| crystal | symmetry | method | volume [Å³ per atom] |
|---|---|---|---|
| orthorhombic Al1 As3 In5 Sb3 | Amm2 | SevenNet-l3i5 (machine-learned potential) | 26.4 |
| orthorhombic Ca1 O4 Sn1 Zn2 | Pmm2 | HSE06 hybrid DFT | 16.2 |
| tetragonal Mg5 Ni1 Pd4 | P4/mmm | r2SCAN meta-GGA | 15.3 |
| monoclinic Br2 Cl4 K1 Mg1 Sb1 | C2 | DFT (PBEsol) | 30.8 |
| orthorhombic As1 Hf1 Sc1 | Pmm2 | r2SCAN meta-GGA | 19.3 |
| V4Co5Pd | Cm | DFT (PBEsol) | 11.5 |
| monoclinic Cd1 Hg3 Te4 | Pc | DFT-LDA | 32.6 |
| ZnWN2 | P63/mmc | r2SCAN meta-GGA | 9.9 |
| In4GaAsSb4 | R3m | r2SCAN meta-GGA | 32.6 |
| orthorhombic Cu1 Nb2 Si2 | Immm | PET-OMAD-S (machine-learned potential) | 14.4 |
| orthorhombic Ge1 In4 S3 | Pmmn | r²SCAN+rVV10 | 25.4 |
| hexagonal CmCl₃ | P6₃/m | DFT (PBEsol) | 23.9 |